Calculated properties

Al1 C1 Ga6 N6 in C222_1, no. 20, dopants far apart / r2SCAN-L (remark: doubtful: the moment doesn't fit the electron count, so bands are partly filled on this k-mesh) / calculated widest gap near the Fermi level: 1.718 eV / calculated gap between filled and empty levels: 0.000 eV
Au1 Mg1 Pd1 Zn1 (110) in F-43m, no. 216, d_slab = 11.1 Å / r2SCAN+SOC / work function: 4.4 eV
Al1 Pt1 W6 in Pm-3, no. 200 / N12-SX / calculated band gap: 0.0 eV
1T-NbTe2 / LDA / density of states within about 0.4 eV of the Fermi level: 0.608 states/eV per atom
V3AsN in Cmcm, O substituting for N, 1 in 6 / PBEsol+DMFT / largest lasting moment of a d shell in the paramagnet: 0.330 μB / largest instantaneous moment of a d shell: 1.876 μB
Ga4 Pt1 Rh3 Sr2 in P-4m2, no. 115, V_Rh× defect (5-fold site), 30-atom cell, μ_i = μ_i(pure element) / PBEsol / defect formation energy: 1.4 eV
Cu2 Si1 in P-62m, no. 189 / PET-MAD-S 1.6 (machine-learned potential) / volume: 12 Å³/atom
Bi3 Sb2 Sc1 Te9 in P3m1, no. 156, Sb_Bi× defect (site 3 of 3), 45-atom cell, μ_i = μ_i(pure element) / vdW-DF-C09 (remark: doubtful: it includes the strain energy of another functional's geometry) / defect formation energy: 0.3 eV
Cd1 Pb2 Sn1 Te4 (11-20) in R3m, no. 160, d_slab = 4.5 Å / HISS / electron affinity: 3.7 eV
Fe1 P1 Re1 (010) in Pnma, no. 62, d_slab = 7.5 Å / TM / net moment: 0.3 μB/atom
ordered Mg1.5Zn1.5La (11-20) in R3m, no. 160, d_slab = 10.0 Å / WC (remark: doubtful: it includes the strain energy of another functional's geometry) / surface energy: 1.2 J/m2
Mg1 Te4 Y2 (010) in C2/m, no. 12, d_slab = 10.6 Å / r2SCAN / calculated band gap: 1.6 eV
Cd3 Pb3 S5 Se1 in P1, no. 1, Se_i× defect, 24-atom cell, μ_i = μ_i(pure element) / PBEsol / defect formation energy: 1.5 eV
Al1 Ga2 Ru3 (100) in Cmmm, no. 65, d_slab = 4.2 Å / HSE06 (remark: doubtful: it includes the strain energy of another functional's geometry) / surface energy: 2.3 J/m2
Ag2 Al1 Ga1 Se4 in I-4, no. 82, Sn_Al defect, 1 in every 4 substituted / LDA (remark: doubtful: it includes the strain energy of another functional's geometry) / substitution energy: 2.0 eV
Ga3 P2 Sb1 in Cm, no. 8 / r2SCAN / mean distance from Ga to its 4 nearest neighbours: 2.462 Å
Y2RhCoC in P4/mmm, neutral Rh-on-Co antisite, 30-atom cell, from the pure elements / MS1 (remark: doubtful: it includes the strain energy of another functional's geometry) / defect formation energy: -0.3 eV
Mg1 Sn2 Y1 in I4/mmm, no. 139, Mg_Sn× defect, 36 atoms/cell / r2SCAN / mean outward shift of the defect site's first shell of neighbours: -0.026 Å / largest shift of a host atom: 0.119 Å
Ga1 I4 In2 Na1 in P2/m, no. 10, V_Ga× defect, 32 atoms/cell / vdW-DF-C09 / calculated widest gap near the Fermi level: 1.649 eV / calculated gap between filled and empty levels: 0.000 eV
MgMnIn4Se5S3 in P1 / PBEsol / energy of formation: -0.6 eV/atom
ordered Zr0.5Ti0.5N in P4mm, no. 99 / OFR2 / density of states within about 0.4 eV of the Fermi level: 0.405 states/eV per atom
Ca1 Co2 P2 in P3_221, no. 154 / r2SCAN+rVV10 / calculated gap between filled and empty levels: 0.179 eV
Al5 As1 In1 N5 in Cm, no. 8 / MACE-MPA-0 (machine-learned potential) / shear modulus (Hill average): 71.79 GPa / Young's modulus (Hill average): 186.4 GPa / highest zone-centre vibration of the computed cell: 726.8 cm⁻¹ / energy of mixing from In6N5As and Al6N5As in the P31m structure: 34.15 meV/atom / Poisson's ratio (Hill average): 0.298 / Vickers hardness (empirical estimate): 10.84 GPa
RhPtNi2Ge2 in P4mm, neutral Rh vacancy, 24-atom cell / SCAN+rVV10 / density of states within about 0.4 eV of the Fermi level: 0.408 states/eV per atom